DFT results

[PBEsol] paraelectric Al2BaO4, -1.2% [0001] uniaxial strain (remark: doubtful): directional harmonic mean hole mass ⟨1/m_h*⟩⁻¹ = 2.942 mₑ
[LDA] B3P2As in P3m1: directional harmonic mean hole mass ⟨1/m_h*⟩⁻¹ = 0.269 mₑ
[PBEsol] ordered LiTaSe0.5S1.5 in P3m1, trigonal: directional harmonic mean hole mass ⟨1/m_h*⟩⁻¹ = 0.627 mₑ, arithmetic mean of the Voigt and Reuss shear moduli = 61.83 GPa, polycrystalline Young's modulus (Hill) = 150.1 GPa, c11 = 204.9 GPa, c12 = 49.82 GPa
[WC] ordered Cs0.5K0.5CaAs in P4mm, tetragonal: directional harmonic mean hole mass ⟨1/m_h*⟩⁻¹ = 0.780 mₑ
[r²SCAN+D3(BJ)] C4H8N2O2Se in P-1, -1% biaxial strain in the (010) plane (remark: doubtful: the cell may not be fully relaxed): directional harmonic mean hole mass ⟨1/m_h*⟩⁻¹ = 3.426 mₑ
[r²SCAN] LaTaN2O in Fmmm, +1.5% uniaxial strain along [100] (remark: doubtful): directional harmonic mean hole mass ⟨1/m_h*⟩⁻¹ = 2.399 mₑ
[PBEsol] ZnNiC6N6 in Fm-3m, cubic: directional harmonic mean hole mass ⟨1/m_h*⟩⁻¹ = 1.251 mₑ
[LDA] BiInS3 in R3m, on the lattice of BiInSe3: directional harmonic mean hole mass ⟨1/m_h*⟩⁻¹ = 0.847 mₑ
[rVV10] C2H9N4Se4P in Cc, monoclinic (remark: doubtful): directional harmonic mean hole mass ⟨1/m_h*⟩⁻¹ = 2.606 mₑ
[PBEsol] Na3SeH in Pm-3m, cubic: directional harmonic mean hole mass ⟨1/m_h*⟩⁻¹ = 1.089 mₑ
[GLLB-SC] Mg2MoO5 in Cmcm, at 5 GPa: directional harmonic mean hole mass ⟨1/m_h*⟩⁻¹ = 1.792 mₑ
[mTASK] ordered Cs0.5Na0.5Br in P4/nmm, tetragonal, under biaxial strain of +1.5% in the (001) plane (remark: doubtful): directional harmonic mean hole mass ⟨1/m_h*⟩⁻¹ = 1.694 mₑ
[rVV10] C34H22S4 in C2/m, monoclinic, external pressure of 1.5 GPa: directional harmonic mean hole mass ⟨1/m_h*⟩⁻¹ = 0.936 mₑ
[r²SCAN-L] ZnCdTe2 in P-4m2: directional harmonic mean hole mass ⟨1/m_h*⟩⁻¹ = 0.230 mₑ
[PBEsol] Cd7STe6 in I-4m2, on the lattice of Hg7STe6: directional harmonic mean hole mass ⟨1/m_h*⟩⁻¹ = 0.143 mₑ
[LDA] SiH3Cl in Cmc2_1, orthorhombic (remark: doubtful): directional harmonic mean hole mass ⟨1/m_h*⟩⁻¹ = 1.719 mₑ